Calculations on MnIn<sub>2</sub>TiO<sub>6</sub> in R3 with r²SCAN+U and HSE06 (remark: signs depend on the cell's orientation) yield a piezoelectric constant d11 of -4.4 pC/N, a piezoelectric constant d14 of 9.4 pC/N, a piezoelectric constant d15 of -13.4 pC/N, a piezoelectric constant d22 of -3.2 pC/N, a piezoelectric constant d31 of 0.0 pC/N and a piezoelectric constant d33 of -6.9 pC/N.
With r²SCAN and HSE06, we obtain for Cu<sub>2</sub>Mg(PO<sub>4</sub>)<sub>2</sub> in P1 (remark: signs depend on the cell's orientation) a piezoelectric constant d11 of -2.6 pC/N, a piezoelectric constant d12 of 3.3 pC/N, a piezoelectric constant d13 of 3.0 pC/N, a piezoelectric constant d14 of -3.9 pC/N, a piezoelectric constant d15 of 0.3 pC/N and a piezoelectric constant d16 of 2.9 pC/N.
Calculations on LaScO<sub>2</sub>S in P4mm with DFT-r2SCAN (remark: signs depend on the cell's orientation) yield a piezoelectric constant d15 of 9.9 pC/N, a piezoelectric constant d31 of -2.0 pC/N and a piezoelectric constant d33 of 9.2 pC/N.
Calculations on defect chalcopyrite HgIn<sub>2</sub>Te<sub>4</sub> with r²SCAN+rVV10 and r²SCAN (remark: signs depend on the cell's orientation) yield a piezoelectric constant d14 of 9.6 pC/N, a piezoelectric constant d15 of -0.5 pC/N, a piezoelectric constant d31 of 0.6 pC/N and a piezoelectric constant d36 of 10.9 pC/N.